First-principles data

Calculations on monoclinic Mg2ScPd2 (C2/m) (uniaxially strained by +1.6% along [001]) with MS-B86bl yield a DOS near EF (about ±0.2 eV) of 0.485 states/eV per atom, a total energy per atom referenced to zero strain of 0.254 meV/atom and a longitudinal stress in uniaxial tension (+) or compression (−) of 0.009 GPa.
Calculations on orthorhombic Mg3Hf3NiPd5 (Cmm2) with r2SCAN yield a theoretical bandgap energy of 0.00 eV.
Calculations on orthorhombic RbAuS (Cmcm) with HSE06 yield a theoretical bandgap energy of 2.84 eV.
Calculations on Sn3GeS8 (P1) with r2SCAN yield a V/N of 27.3 Å^3/atom.
Calculations on scheelite-type yttrium vanadate with SG4 yield a relative energy vs. the I41/amd polymorph of 29.60 meV/atom.
Calculations on tetragonal Hf4RhZn (P4/mmm) (biaxial ε∥ = +1%, (001) plane) with HSE06 yield a lowest zone-center optical phonon frequency (negative if imaginary) of 59.41 1/cm.
With HSE06, we obtain for tetragonal LaRu2SiAs (I4mm) (at 2 GPa) a theoretical bandgap energy of 0.00 eV.
Calculations on tetragonal Na2TlPSe4 (I-42m) with DD-r2SCANH yield a theoretical minimum direct energy gap of 3.285 eV.
Calculations on TiZnGa (P-6m2) with LDA yield a ΔHf of -0.39 eV/atom.
Calculations on rhombohedral ZrTiSb2 (R-3m) with HSE06 (remark: doubtful: it includes the strain energy of another functional's geometry) yield a ΔHf of -0.50 eV/atom.
Calculations on ZrTi5O2 (Imm2) with PBEsol (remark: doubtful: the cells may differ in a second way, such as a distortion that only some of them made, so their differences needn't come from the stated change) yield a V/N of 13.9 Å^3/atom.
With LDA, we obtain for cubic CmNi2 (Fd-3m) (remark: not the ground state) a theoretical bandgap energy of 0.00 eV.